compound & space group & system & method & remark & result \\
\hline
monoclinic MnGeSe4 & P2/m, #10 & spins antiparallel between neighbouring (010) planes & v2-sregTM & - & total magnetic moment per atom 0.00 μB/atom \\
monoclinic HgZnS2 & P21/m, #11 & fixed CdHgS2 cell & rev-vdW-DF2 & - & hole effective mass (harmonic mean over directions) 0.323 m₀ \\
orthorhombic La4GeAsSe2 & Cmmm, #65 & - & vdW-DF-cx & - & DOS within ~0.4 eV of EF 0.363 states/eV per atom \\
orthorhombic CuGeO3 & Pmma & +4.5% shear strain between [001] and [100] & OFR2 & doubtful: the run may have ended in a false, metastable or unconverged electronic or spin state & DOS within ~0.2 eV of EF 0.555 states/eV per atom; maximum local spin moment 0.000 Bohr magnetons \\
tetragonal PdSr3Ca & I4mm, #107 & - & hybrid DFT (HSE06) & - & elastic tensor component C33 23.51 GPa; elastic tensor component C44 9.88 GPa; VRH Poisson's ratio 0.231; speed of sound (longitudinal, polycrystalline) 3.176 km/s; polycrystalline shear wave velocity 1.879 km/s; θD^el 174.7 K \\
tetragonal Co5Pd4 & I4/mmm, #139 & NSP calculation & r2SCAN+SOC & - & DOS within ~0.2 eV of EF 2.448 states/eV per atom \\
Ba4RhAg3 & R-3m & - & DFT (r2SCAN) & - & volume per atom 31.6 Å^3/atom \\
trigonal Pt2ReSSe5 & P3m1, #156 & - & DFT (LDA) & - & total magnetic moment per atom 0.11 μB/atom \\